First-principles data

Compound & System & Theory & Remark & Defect formation energy for electrons exchanged with the electrode Fermi level, with respect to N$_2$ molecules [eV] \\
\hline
interstitial nitrogen in an m-HfO$_2$(001) stack contacted on both sides by TiN(111) electrodes & 1.4 Å from the electrode's outer plane at interface 1, 6.3×10¹³ per cm² & DFT-HSE06 & one site in one model; far spins add noise; not checked against measurements & -3.01 \\